crystal  case  method  remark  interatomic potential energy U(r) at r = 0.8 Å [eV]  interatomic potential energy U(r) at r = 0.9 Å [eV]  interatomic potential energy U(r) at r = 1 Å [eV]  interatomic potential energy U(r) at r = 1.1 Å [eV]  interatomic potential energy U(r) at r = 1.2 Å [eV]  interatomic potential energy U(r) at r = 1.3 Å [eV]
neutral Mo atom interacting with a neutral I atom in vacuum  lowest potential curve found, separated-atom asymptote set to zero  scalar-relativistic MP2  not checked against measurements  636.9  405.2  266.8  178.3  119.5  80.25
neutral Na atom interacting with a neutral Si atom in vacuum  lowest potential curve found, separated-atom asymptote set to zero  scalar-relativistic LDA  not checked against measurements  92.92  57.29  36.93  24.84  17.31  12.38